First-principles data

* YLa3Te4F4 (P2/m): HSE06 (remark: doubtful: the cell and its end members may not have kept one structure) energy of mixing from LaTeF and YTeF in the R-3m structure 46.78 meV/atom